Simulation summary

α-Al2O3 (R-3c), H on O's site, charge -2, 1 unpaired electron, H relaxed off the site, like an interstitial beside a vacancy / PBEsol / on-site IFC of H (softest axis): 3.4 eV/Å² / H self-force constant in the principal direction of intermediate stiffness: 6.6 eV/Å² / on-site IFC of H (stiffest axis): 9.9 eV/Å²
amorphous InGaZnO_x (In/Ga/Zn molar ratio 1/2/1), In atom (with a share of the trapped electrons; neighbours O at 2.16, 2.28 and 2.52 Å; nearest metal Ga at 3.02 Å; 2.48 Å from the defect) at interstitial H (charge -1; as a hydroxyl; nearest metals In at 2.5 Å, Zn at 2.6 Å, In at 2.7 Å, In at 2.7 Å and Zn at 2.8 Å) / r2SCAN (remark: not checked against measurements; a learned potential made the glass; it may ionize in a larger cell; metals trap two of the electrons, and in HSE06 such forms are almost never as stable as charge +1; includes a lasting rearrangement of the glass; without the cell's charged background, about 0.2 eV higher per unit of positive charge; with the core hole its sign may differ) / initial-state In 1s core-level binding energy shift relative to the In average in the defect-free film: 0.20 eV / initial-state chemical shift of the In 1s XPS binding energy from the same atom's defect-free value: 0.13 eV
RuSi (Pm-3m, cubic), Pt_Ru defect / optB86b-vdW on r2SCAN geometries (remark: not checked against measurements; may not be converged with the cell's size) / heat of solution of platinum (references: bulk Pt and bulk Ru): 1.24 eV
a-InGaZnO4 obtained at a quenching rate of 3 K ps⁻¹, Ga atom (neighbours O at 1.80, 1.84 and 1.91 Å; H at 1.59 Å; nearest metal Ga at 3.02 Å; 1.59 Å from the defect) at an O vacancy with one H 3.4 Å away (charge -1; as H on metal; the missing O was bonded to 2 Ga and 2 Zn; the metals nearest to the vacant site are Zn at 1.3 Å, Zn at 1.6 Å, Ga at 2.3 Å, In at 2.8 Å and Ga at 3.2 Å) / r2SCAN (remark: not checked against measurements; a learned potential made the glass; it may ionize in a larger cell; metals trap two of the electrons, and in HSE06 such forms are almost never as stable as charge +1; without the cell's charged background, about 0.2 eV higher per unit of positive charge; with the core hole its sign may differ) / initial-state Ga 1s core-level binding energy shift relative to the Ga average in the defect-free film: -0.09 eV / initial-state chemical shift of the Ga 1s XPS binding energy from the same atom's defect-free value: -0.12 eV